## CdI2-type hafnium(IV) sulfide
PBE+D3(BJ) results
lattice parameter a: 3.598 angstrom
c: 5.756 angstrom
density ρ: 6.243 g/cm3
average nearest-neighbor distance ⟨dNN⟩: 2.536 angstrom
mean bond length at the Hf site for 6-fold coordination: 2.536 angstrom
measured: a = 3.62, c = 5.82 Å (CdI2 type), density 6.18 g/cm³ (pycnometry)

## GaAlNP in P3m1, #156, (11-20) surface plane, 3.5-Å-thick slab
DFT-LDA results
calculated direct gap Eg,dir: 2.431 eV

## alpha-germanium(II) selenide in Pnma, #62, nanosheet, 2 layers thick
GGA-PBE results
electron effective mass m*: 0.16 m₀

## hexagonal trisodium antimonide in P6₃/mmc, #194, (10-11) surface plane, 8.3-Å-thick slab
revTPSS results
remark: doubtful: it includes the strain energy of another functional's geometry
surface formation energy: 0.38 J/m^2

## CrTaTe₄ in Pmn2₁, #31
DFT-LDA results
DOS near EF (about ±0.4 eV): 0.462 states/eV per atom
spin polarisation near the Fermi level: -19.74 %
largest on-site spin moment: 2.885 μB

## Mg2AsCl in R-3m
GGA-PBE results
V/N: 22.0 Å^3/atom

## CsRbScInF₆ in F-43m, #216
GGA-PBE results
remark: doubtful: the cell and its end members may not have kept one structure
alloy formation enthalpy from the Fm-3m parent compounds Cs₂ScInF₆ and Rb₂ScInF₆: 1.231 meV atom⁻¹

## TaMoN₂ in P6₃/mmc, #194, O atom occupying a N lattice site (O_N), 25% O substitution
r²SCAN results
DOS near EF (about ±0.4 eV): 0.258 states/eV per atom

## GaAlAsSb in R3m, #160, (11-20) surface plane, 6.3-Å-thick slab
GGA-PBEsol results
average nearest-neighbor distance ⟨dNN⟩: 2.500 angstrom
slab thickness between the outermost nuclei: 4.887 angstrom
closest atom–atom distance: 2.430 angstrom

## CdTe (cadmium(II) telluride) in P3m1, #156, neutral Cd vacancy (V_Cd), 36-atom supercell
GGA-PBE results
net spin magnetic moment per cell: 0.000 μB
largest on-site spin moment: 0.000 μB

## Si₂GeO₆ in C2, #5
MACE-MPA-0 (machine-learned potential) results
V/N: 13.6 Å^3/atom

## cotunnite plumbous fluoride, (001) surface plane, 11.5-Å-thick slab
HSE results
electron affinity: 1.80 eV

## 3C-carborundum in F-43m, #216
PBE0@PBE results
calculated band gap: 2.91 eV
measured: band gap 2.2 eV (β (cubic, diamond-type))

## ordered InP₀.₅Sb₀.₅ in P-4m2, #115, neutral P on the In site (P_In) (next to 4 P), pure-element reservoirs, 32-atom supercell
DFT-LDA results
E_f: 2.01 eV

## Sr₂Cu₂SiGe in Pmm2, #25, neutral Ge vacancy (V_Ge), pure-element reservoirs, 24-atom supercell
PET-MAD-S 1.6 (machine-learned potential) results
E_f: 1.69 eV

## CdI2-type hafnium(IV) selenide, nanosheet, 4 layers thick
r²SCAN results
IP: 5.78 eV